Relaxed structures from a DFT study of these cases:
- the reaction Mn* + Cl* + CH3SH(g) → Mn(SCH3)* + HCl(g) at a top Mn atom (originally bonded to 5 Cl) on MnCl2(10-14)
- the reaction Mn(SCH3)* + Cl* → Mn vacancy + MnCl(SCH3)(g) at a top Mn atom (originally bonded to 5 Cl) on MnCl2(10-14)
- the reaction Mn* + 2 Cl* → Mn vacancy + MnCl2(g) at a top Mn atom (originally bonded to 5 Cl) on MnCl2(10-14)
- the reaction Mn* + 2 Cl* + CH3SH(g) → Mn vacancy + MnCl(SCH3)(g) + HCl(g) at a top Mn atom (originally bonded to 5 Cl) on MnCl2(10-14)
- the etch reaction MnCl2(s) + CH3SH(g) → MnCl(SCH3)(g) + HCl(g) of bulk MnCl2 (R-3m)
- a top Mn atom (originally bonded to 5 Cl) carrying 1 SCH3 (the surface has 1 Cl fewer) on MnCl2(10-14)

They can include metastable forms and reference structures, such as a clean host or a free molecule. Learned potentials proposed many of the starting structures, and made any amorphous part.

A slab (1 C, 47 Cl, 3 H, 24 Mn and 1 S atoms, net moment 120 μB), relaxed in r2SCAN+rVV10 with the first 18 atoms held:
76
Lattice="13.1473 0 0 5.2802 12.0403 0 0 0 27.5" pbc="T T F"
Cl 13.055 0.14 6
Cl 2.979 2.147 6
Cl 6.051 4.154 6
Cl 9.121 6.161 6
Cl 12.193 8.168 6
Cl 15.264 10.174 6
Cl 8.175 0.903 6.336
Cl 11.246 2.909 6.336
Cl 14.317 4.916 6.336
Cl 4.241 6.923 6.336
Cl 7.312 8.93 6.336
Cl 10.383 10.937 6.336
Mn 10.707 0.38 6.488
Mn 13.779 2.386 6.488
Mn 3.703 4.393 6.488
Mn 6.774 6.4 6.488
Mn 9.845 8.407 6.488
Mn 12.916 10.414 6.488
Mn 8.027 1.133 8.835
Mn 11.096 3.135 8.838
Mn 14.16 5.153 8.835
Mn 4.081 7.159 8.83
Mn 7.158 9.172 8.828
Mn 10.231 11.175 8.835
Cl 10.53 0.652 8.932
Cl 5.553 1.575 8.888
Cl 13.592 2.658 8.928
Cl 8.616 3.582 8.859
Cl 3.51 4.667 8.919
Cl 11.684 5.581 8.889
Cl 6.589 6.682 8.918
Cl 14.751 7.599 8.896
Cl 9.67 8.693 8.919
Cl 4.679 9.605 8.907
Cl 12.743 10.695 8.93
Cl 7.752 11.617 8.896
Cl 6.025 4.164 11.333
Cl 9.124 6.192 11.332
Cl 7.969 1.263 11.408
Cl 2.978 2.135 11.375
Cl 11.002 3.241 11.41
Mn 8.528 3.723 11.4
Cl 14.092 5.233 11.4
Cl 4.019 7.203 11.374
Cl 12.205 8.161 11.377
Cl 7.142 9.245 11.372
Cl 10.181 11.27 11.4
Cl 13.058 0.11 11.494
Mn 5.483 1.669 11.453
Mn 11.624 5.679 11.454
Mn 14.706 7.68 11.464
Mn 4.644 9.656 11.467
Cl 15.287 10.154 11.498
Mn 7.691 11.69 11.467
Mn 2.791 2.414 13.809
Mn 5.826 4.478 13.766
Mn 8.91 6.502 13.763
Mn 12.017 8.444 13.812
Cl 5.35 1.935 13.947
Cl 8.356 3.984 13.899
Cl 11.43 5.913 13.949
Cl 4.651 9.652 13.905
Mn 13.004 0.243 13.979
Cl 14.528 7.806 13.99
Mn 15.187 10.252 13.986
Cl 7.644 11.904 13.991
Cl 13.59 2.598 14.278
Cl 3.488 4.669 14.293
Cl 6.57 6.708 14.281
Cl 9.67 8.717 14.29
Cl 12.795 10.666 14.283
H 9.033 1.36 14.781
H 10.515 2.33 14.928
S 16.243 12.021 15.219
C 9.957 1.492 15.339
H 9.729 1.681 16.385

A slab (1 C, 47 Cl, 3 H, 24 Mn and 1 S atoms, net moment 120 μB), relaxed in r2SCAN+rVV10 with the first 18 atoms held:
76
Lattice="13.1473 0 0 5.2802 12.0403 0 0 0 27.5" pbc="T T F"
Cl 13.055 0.14 6
Cl 2.979 2.147 6
Cl 6.051 4.154 6
Cl 9.121 6.161 6
Cl 12.193 8.168 6
Cl 15.264 10.174 6
Cl 8.175 0.903 6.336
Cl 11.246 2.909 6.336
Cl 14.317 4.916 6.336
Cl 4.241 6.923 6.336
Cl 7.312 8.93 6.336
Cl 10.383 10.937 6.336
Mn 10.707 0.38 6.488
Mn 13.779 2.386 6.488
Mn 3.703 4.393 6.488
Mn 6.774 6.4 6.488
Mn 9.845 8.407 6.488
Mn 12.916 10.414 6.488
Mn 8.015 1.132 8.831
Mn 11.088 3.136 8.82
Mn 14.174 5.154 8.82
Mn 4.097 7.159 8.834
Mn 7.163 9.172 8.843
Mn 10.224 11.168 8.846
Cl 10.511 0.648 8.918
Cl 5.546 1.571 8.889
Cl 13.597 2.667 8.919
Cl 8.611 3.585 8.894
Cl 3.537 4.678 8.917
Cl 11.686 5.591 8.89
Cl 6.607 6.685 8.93
Cl 14.757 7.604 8.893
Cl 9.663 8.683 8.935
Cl 4.684 9.599 8.891
Cl 12.723 10.681 8.93
Cl 7.748 11.616 8.895
Cl 12.979 0.131 11.346
Cl 3.018 2.214 11.341
Cl 7.959 1.211 11.392
Cl 11.031 3.193 11.359
Cl 6.091 4.162 11.413
Cl 14.145 5.23 11.358
Mn 11.656 5.637 11.429
Cl 4.046 7.243 11.392
Cl 7.102 9.289 11.419
Cl 15.24 10.145 11.413
Cl 10.139 11.271 11.419
Mn 5.483 1.67 11.456
Mn 8.573 3.652 11.455
Cl 9.159 6.146 11.519
Mn 14.709 7.667 11.452
Cl 12.191 8.13 11.521
Mn 4.618 9.694 11.459
Mn 7.644 11.774 11.462
Mn 12.82 0.444 13.803
Mn 2.8 2.485 13.798
Mn 5.947 4.368 13.861
Cl 11.659 5.63 13.904
Mn 15.111 10.358 13.861
S 2.14 0.077 13.951
Cl 5.391 1.872 13.951
Cl 13.538 2.759 14.006
Cl 8.477 3.737 13.99
Mn 9.128 6.165 13.997
Cl 14.672 7.783 13.988
Mn 12.19 8.165 13.999
Cl 4.47 9.861 13.953
Cl 10.504 0.576 14.393
Cl 3.61 4.658 14.393
Cl 6.767 6.572 14.405
Cl 12.766 10.49 14.409
H 7.851 9.826 14.48
H 9.344 10.801 14.478
C 8.301 10.769 14.782
Cl 10.024 8.135 15.07
H 8.22 10.894 15.859

A slab (1 C, 47 Cl, 3 H, 24 Mn and 1 S atoms, net moment 120 μB), relaxed in r2SCAN+rVV10 with the first 18 atoms held:
76
Lattice="13.1473 0 0 5.2802 12.0403 0 0 0 27.5" pbc="T T F"
Cl 13.055 0.14 6
Cl 2.979 2.147 6
Cl 6.051 4.154 6
Cl 9.121 6.161 6
Cl 12.193 8.168 6
Cl 15.264 10.174 6
Cl 8.175 0.903 6.336
Cl 11.246 2.909 6.336
Cl 14.317 4.916 6.336
Cl 4.241 6.923 6.336
Cl 7.312 8.93 6.336
Cl 10.383 10.937 6.336
Mn 10.707 0.38 6.488
Mn 13.779 2.386 6.488
Mn 3.703 4.393 6.488
Mn 6.774 6.4 6.488
Mn 9.845 8.407 6.488
Mn 12.916 10.414 6.488
Mn 8.018 1.138 8.829
Mn 11.095 3.144 8.83
Mn 14.166 5.15 8.834
Mn 4.089 7.157 8.836
Mn 7.158 9.164 8.835
Mn 10.232 11.168 8.835
Cl 10.524 0.659 8.925
Cl 5.539 1.574 8.885
Cl 13.599 2.665 8.925
Cl 8.617 3.581 8.89
Cl 3.521 4.67 8.925
Cl 11.69 5.593 8.885
Cl 6.593 6.677 8.924
Cl 14.758 7.593 8.894
Cl 9.664 8.685 8.925
Cl 4.683 9.599 8.904
Cl 12.735 10.691 8.925
Cl 7.757 11.607 8.895
Cl 13.067 0.131 11.384
Cl 7.952 1.223 11.389
Mn 5.481 1.667 11.449
Cl 2.982 2.146 11.392
Cl 11.043 3.243 11.39
Cl 6.062 4.148 11.375
Cl 14.1 5.239 11.402
Mn 11.627 5.685 11.446
Cl 9.121 6.15 11.374
Cl 4.03 7.234 11.4
Cl 12.192 8.166 11.394
Cl 7.112 9.247 11.4
Cl 15.267 10.16 11.385
Cl 10.175 11.263 11.402
Mn 8.568 3.656 11.456
Mn 14.703 7.683 11.46
Mn 4.632 9.679 11.48
Mn 7.696 11.693 11.461
Mn 12.889 0.408 13.829
Mn 2.824 2.397 13.837
Mn 5.878 4.418 13.809
Mn 8.948 6.428 13.807
Mn 12.025 8.409 13.839
Mn 15.084 10.432 13.83
Cl 5.359 1.886 13.959
Cl 8.415 3.889 13.96
Cl 11.474 5.885 13.959
Cl 14.554 7.891 13.956
Cl 4.506 9.871 13.957
Cl 7.564 11.915 13.957
S 10.499 0.697 14.11
Cl 3.542 4.65 14.325
Cl 6.607 6.655 14.325
Cl 9.673 8.661 14.323
Cl 13.652 2.641 14.424
Cl 12.733 10.63 14.426
C 10.13 1.263 15.806
H 9.048 1.306 15.917
H 10.547 2.262 15.925
H 10.553 0.595 16.554

A slab (1 C, 47 Cl, 3 H, 24 Mn and 1 S atoms, net moment 120 μB), relaxed in r2SCAN+rVV10 with the first 18 atoms held:
76
Lattice="13.1473 0 0 5.2802 12.0403 0 0 0 27.5" pbc="T T F"
Cl 13.055 0.14 6
Cl 2.979 2.147 6
Cl 6.051 4.154 6
Cl 9.121 6.161 6
Cl 12.193 8.168 6
Cl 15.264 10.174 6
Cl 8.175 0.903 6.336
Cl 11.246 2.909 6.336
Cl 14.317 4.916 6.336
Cl 4.241 6.923 6.336
Cl 7.312 8.93 6.336
Cl 10.383 10.937 6.336
Mn 10.707 0.38 6.488
Mn 13.779 2.386 6.488
Mn 3.703 4.393 6.488
Mn 6.774 6.4 6.488
Mn 9.845 8.407 6.488
Mn 12.916 10.414 6.488
Mn 8.014 1.132 8.831
Mn 11.093 3.138 8.825
Mn 14.17 5.15 8.824
Mn 4.098 7.164 8.832
Mn 7.16 9.17 8.844
Mn 10.224 11.17 8.843
Cl 10.521 0.653 8.924
Cl 5.539 1.569 8.905
Cl 13.599 2.664 8.922
Cl 8.61 3.575 8.877
Cl 3.527 4.676 8.924
Cl 11.691 5.583 8.881
Cl 6.597 6.683 8.926
Cl 14.767 7.6 8.874
Cl 9.662 8.685 8.929
Cl 4.689 9.606 8.905
Cl 12.729 10.69 8.926
Cl 7.76 11.598 8.949
Cl 13.062 0.136 11.373
Cl 7.956 1.227 11.398
Cl 2.982 2.138 11.371
Cl 11.027 3.221 11.379
Mn 8.553 3.664 11.432
Cl 6.057 4.162 11.379
Cl 14.121 5.245 11.378
Mn 11.643 5.656 11.439
Cl 9.134 6.144 11.356
Cl 4.033 7.254 11.398
Mn 14.711 7.688 11.428
Cl 12.206 8.15 11.356
Cl 7.096 9.234 11.434
Cl 15.253 10.175 11.379
Cl 10.192 11.257 11.435
Mn 5.472 1.672 11.48
Mn 4.623 9.708 11.479
Mn 7.721 11.655 11.561
Mn 12.803 0.551 13.792
Mn 2.705 2.542 13.79
Mn 5.891 4.404 13.822
Mn 8.972 6.365 13.791
Mn 12.066 8.386 13.792
Mn 15.099 10.425 13.822
Cl 8.437 3.873 13.943
Cl 11.5 5.875 13.941
Cl 14.565 7.877 13.936
S 2.112 0.121 14.029
Cl 5.361 1.925 13.963
Cl 13.456 2.882 14.05
Cl 4.432 9.912 13.964
Cl 9.707 8.619 14.24
Cl 10.485 0.652 14.354
Cl 3.546 4.704 14.35
Cl 6.64 6.642 14.351
Cl 12.75 10.632 14.354
H 7.615 10.195 15.383
C 8.02 11.201 15.438
H 9.105 11.169 15.382
H 7.699 11.693 16.353

A molecule (1 C, 1 Cl, 3 H, 1 Mn and 1 S atoms, net moment 5 μB), relaxed in r2SCAN+rVV10:
7
pbc="F F F"
Mn -0.055 -1.361 -1.428
Cl 0.332 -3.472 -1.813
S -0.429 0.792 -0.989
C -0.019 0.966 0.791
H 1.014 0.688 0.989
H -0.689 0.372 1.409
H -0.152 2.016 1.041
